DFT results

r2SCAN meta-GGA gives scandium-doped Hf0.75Zr0.25O2 in the polar Pca2_1 phase, Sc on 12.5% of cation sites with compensating V_O on 3.12% of O sites (unstressed, one Hf21Zr7Sc4O62 special quasi-random structure, single-domain, long axis labelled 1, positive 3 along the polarization relative to the fluorite parent phase) (remark: not checked against measurements) a piezoelectric modulus e31 of -0.35 C m⁻², a piezoelectric modulus e32 of -1.29 C m⁻², a piezoelectric modulus e15 of 0.03 C m⁻² and a piezoelectric modulus e24 of 0.68 C m⁻².